compound & case & theory & remark & result \\
\hline
V_O near the a-ZrO2/a-SiO2 interface & in a-ZrO2 5.6 Å from interface 1, at a site bound to 3 Zr, Fermi energy at the a-ZrO2 valence-band edge, against the isolated O2 molecule & hybrid DFT (HSE06) & one site in one model; not checked against measurements & formation energy, charge state +1 1.65 eV; formation energy, charge state 0 6.11 eV \\
CHOH adsorbed on N/Ti-terminated TiN(100) & - & rev-vdW-DF2 & this method missed its lab check & formation energy (gas-phase references: CH4, H2O, H2) 2.08 eV \\
BO adsorbed on Al-terminated γ-TiAl(110) & - & r2SCAN+rVV10//rev-vdW-DF2 & the same calculation in rev-vdW-DF2 missed its lab check; the slab's lower magnetic state isn't used & formation energy (gas-phase references: BH3, H2O, H2) -2.16 eV \\
CCCHCCC adsorbate on Mo(321) & - & RPBE//rev-vdW-DF2 & the same calculation in rev-vdW-DF2 missed its lab check & formation energy (reference species: CH4(g), H2(g)) 7.84 eV \\
F at an interstitial site in amorphous In-Ga-Zn oxide (In:Ga:Zn = 1:1:2 at. ratio) & site occupied as fluoride at defect charge -1, F lying 2.27 Å from one Zn and 2.29 and 2.31 Å from two In cations, electron chemical potential at the CBM, ½F2 reference state & HISS & a learned potential made the glass; not checked against measurements; one site in one model & formation energy of the defect in the -1 charge state -3.71 eV \\
O at an interstitial site in amorphous In-Ga-Zn oxide (In:Ga:Zn = 1:3:6 at. ratio) & at a site where it rests at charge 0 as a peroxide ion, with O bonded to Ga at 1.92 Å, Zn at 2.02 Å, and O bonded to Zn at 2.05 Å, Zn at 2.06 Å, In at 2.65 Å, Fermi level at the conduction band minimum, against ½O2 & HSE06 (relaxed in HSE06) & a learned potential made the glass; not checked against measurements, and a related check on crystals missed; one site in one model & formation energy of the defect in the 0 charge state 1.16 eV; formation energy of the defect in the -1 charge state 0.28 eV; formation energy of the defect in the -2 charge state -1.16 eV \\
Mo(CH3C(CH2)(CH3)N)((CH3)3CN)(N(CH3)2)2 adsorbed on Si-terminated tetragonal MoSi2(112) & - & r2SCAN+rVV10//rev-vdW-DF2 & the same calculation in rev-vdW-DF2 missed its lab check & ΔE_form (ref. Mo(s), CH4(g), NH3(g), H2(g)) 8.54 eV \\
Al(N(CH3)2)F on the Al/Ir-terminated IrAl(110) surface & - & RPBE//rev-vdW-DF2 & the same calculation in rev-vdW-DF2 missed its lab check & formation energy with Al(s), CH4(g), NH3(g), HF(g) and H2(g) as reference species -0.85 eV \\